| compound | case | functional | remark | result |
|---|---|---|---|---|
| (100)-oriented Si0.5Ge0.5 in the 2×1 dimer reconstruction with one chemisorbed H at every dimer atom | Si atom (in F2Si; bonded to 2 F, and to Si and Ge of the surface) of reacted SiF2 (inserted into a surface Ge-Si bond), coverage 0.82 per nm² | r2SCAN ΔSCF on r2SCAN+rVV10 geometries | its lab check passed, but had no case like this; one random arrangement of the alloy; other products may be lower | Si 2p3/2 binding energy (referenced to the vacuum level of the adsorbate-free surface, calibrated to one measured line) 106.29 eV; ΔE_B(Si 2p3/2) relative to the substrate line 2.33 eV; initial-state component of the Si 2p3/2 binding energy shift with respect to the substrate line 1.26 eV; final-state term of ΔE_B(Si 2p3/2) relative to the substrate peak 1.07 eV |
| HCN adsorbed on Si-terminated C54-TiSi2(111) | - | detailed balance with unit sticking on rev-vdW-DF2 | this method missed its lab check on binding energies | desorption rate constant at 200 °C, log10(k/s⁻¹) 0.0; desorption rate constant at 300 °C, log10(k/s⁻¹) 3.0; desorption rate constant at 400 °C, log10(k/s⁻¹) 5.1 |
| SiN(C(CH3)(NCH3))(CH3) adsorbed on Ru/Si-terminated CsCl-type RuSi(110) | - | rev-vdW-DF2 | this method missed its lab check | E_f (vs. CH4(g), NH3(g), SiH4(g), H2(g)) 2.95 eV |
| a-InGaO (In:Ga = 1:2) | In atom (bonded to 5 O; 3.85 Å from the defect) at an O vacancy (charge +2; the missing O was bonded to 4 Ga; nearest metals Ga at 2.1 Å, Ga at 2.1 Å, Ga at 2.1 Å, Ga at 2.2 Å and Ga at 3.3 Å) | LAK on r2SCAN geometries | such values missed their lab check, which had only other elements; a learned potential made the glass | QCC C_Q for In-115 -212 MHz |
| gas-phase reaction TaF5(SMe2) → TaF5 + Me2S | - | ωB97M-V//PBE0-D3(BJ) | not checked against measurements | ΔH_diss(298 K) of the bond 96.6 kJ/mol; Δ_rG (298 K, 1 bar) 50 kJ/mol; Δ_rG (500 K, 1 bar) 18 kJ/mol; Δ_rG (700 K, 1 bar) -14 kJ/mol |
| C54 TiSi2(001) / Si-terminated fluorite NiSi2(111) junction | listed from the bottom up, matched at 7:12 surface cells, strained by up to 2.5%, each crystal's close-packed rows turned from the last one's by 18°, with a the shortest axis and c the longest | PBEsol + Landauer transport | the same calculation in r2SCAN missed its lab check on sharp joins of pure metals; an idealized interface | RA 2.69 fΩ m²; average reflection probability for electrons incident from the lower TiSi2 55.7 %; mean electron reflection probability for incidence from the upper NiSi2 66.1 %; Landauer conductance per unit cross-sectional area 0.2262 ×10¹⁵ S/m² |
| near-interfacial V_O defect with one F atom added, a-HfO2 on a-InGa3Zn2O8 | 1.0 Å into the amorphous HfO2 from interface 1 | r²SCAN | one site in one model; shallow levels aren't counted; includes a wider rearrangement of the stack | stable charge state across the a-InGa3Zn2O8 band gap 1 e |
| diamond cubic Si | N–N complex (N_Si–N_i), charge 0, C2 symmetry, atom: one of the defect's two N, with 3 Si as neighbours | r²SCAN | - | on-site force constant along the stiffest axis (all other atoms fixed) 26.7 eV/Å²; second-largest eigenvalue of the single-atom Hessian (all other atoms frozen) 21.5 eV/Å²; minimum principal value of the onsite force-constant tensor Φ_ii (all other atoms clamped) 4.98 eV/Å² |